Computed values

subsurface interstitial F under the Al/Ni-terminated NiAl(110) surface (1.4 F atoms/nm², most stable site 2.15 to 4.3 Å deep) was studied in rev-vdW-DF2, where its perpendicular height of fluorine measured from the outermost atoms of the clean surface equals -2.59 angstrom, its shortest F–Al distance equals 1.83 angstrom, its shortest F–Ni distance equals 2.07 angstrom and its partial charge on F from Bader analysis equals -0.99 e.

subsurface interstitial F under the Rh(111) surface (the most weakly bound atom of an adsorbed layer of 10.6 F atoms/nm² (6 per cell), with the others left on the surface, most stable site 2.15 to 4.3 Å deep) was studied in BEEF-vdW on rescaled rev-vdW-DF2 geometries (remark: the same calculation in rev-vdW-DF2 missed its lab check on pure metals; metastable, as a structure with a displaced host atom lies lower), where its energy relative to the F adatom equals 4.27 eV.

Within r2SCAN meta-GGA, an O atom (bonded to 2 In and 2 Zn at 1.98 to 2.21 Å) (the lower in coupling of 2 such) in amorphous In-Ga-Zn-O (In:Ga:Zn = 2:1:3) (melt-quench model no. 2, without defects) (remark: such values missed their lab check; a learned potential made the glass) is found to have a ¹⁷O quadrupole coupling constant (C_Q) of -2.15 MHz and an asymmetry parameter η of the electric field gradient tensor of 0.09.

the gas-phase dissociation RhO2⁺ → RhO + O⁺ was studied in ωB97M-V//ωB97X-D3(BJ) (remark: not checked against measurements; unsure, as CCSD(T) disagrees; the double hybrid and the other functionals disagree; spin-contaminated), where its ΔE of dissociation at 0 K equals 7.56 eV.

Within ωB97M-V//ωB97X-D3(BJ), gaseous GeH2Br (name: bromogermyl radical) is found to have a Ge 4p AO contribution to the ionized MO (vertical ionization) of 56 %, a Br 4p AO contribution to the ionized MO (vertical ionization) of 18 %, a Ge 4s AO contribution to the ionized MO (vertical ionization) of 12 %, a H 1s AO contribution to the ionized MO (vertical ionization) of 10 % and a root-mean-square orbital radius r_rms of the electron removed by vertical ionization of 1.8 angstrom.

interstitial H in amorphous InGaZnO4 (cooled at 3 K/ps) (mean over samples) was studied in DD-PBE0 (remark: a learned potential made the glass; not checked against measurements), where its depth of the (+1/-1) level below the conduction band edge with each charge state at its most stable site and only the hydride counted at -1 equals -0.48 eV.

Within ωB97M-V//ωB97X-D3(BJ), anion dissociation (GaHBr2⁻ → GaHBr⁻ + Br, gas phase) (remark: not checked against measurements) is found to have a ΔE of dissociation at 0 K of 2.96 eV.

Within scalar-relativistic Hartree-Fock, an isolated neutral He–Pt atom pair (lowest state found, E(AB) − E(A) − E(B)) (remark: not checked against measurements) is found to have an interatomic potential energy U(r) at r = 0.35 Å of 703.4 eV, an interatomic potential energy U(r) at r = 0.4 Å of 495.6 eV, an interatomic potential energy U(r) at r = 0.45 Å of 355.2 eV and an interatomic potential energy U(r) at r = 0.5 Å of 258.4 eV.

The reaction O-H* + HfCp2Cl2 → O-Hf(C5H5)2Cl* + HCl (HfCp2Cl2 = dichlorobis(cyclopentadienyl)hafnium) on amorphous HfO2 surface with an OH density of 6.7 nm⁻² (surface cell area 1.19 nm²) was studied in rev-vdW-DF2//r2SCAN+rVV10 (remark: not checked against measurements; one patch of a glass that a learned potential made), where its final-state energy with products adsorbed, relative to reactants at infinite separation equals -0.58 eV, its E(separated products) − E(separated reactants) equals -0.13 eV and its ΔE_des (gaseous product) equals 0.46 eV.

Within DD-PBE0, an O vacancy occupied by a single H atom in a-Ga2O3 (remark: a learned potential made the glass; not checked against measurements) is found to have a spread (1σ) of the +1/-1 defect transition level over sites of 0.31 eV and a site-to-site standard deviation of the +1/-1 thermodynamic transition level, allowing any energy-lowering hop in each charge state of 0.26 eV.

aqueous [Mg(C4H4O6)(H2O)5] (octahedral, singlet, ligand bound by 1 carboxyl O, protonated at alcohol O ×2; ligand, in any protonation state: L-tartrate) was studied in ωB97M-V/SMD//B3LYP-D4 with no outer waters, where its Mg–O(carboxyl) Wiberg bond index equals 0.11 and its Mg–OH2 Wiberg bond index equals 0.09.

Within r2SCAN meta-GGA, B in an interstitial position in ruthenium (ground-state configuration along the migration path) (remark: the same calculation in PBEsol missed its lab check) is found to have a V_rel of 8.7 Å^3.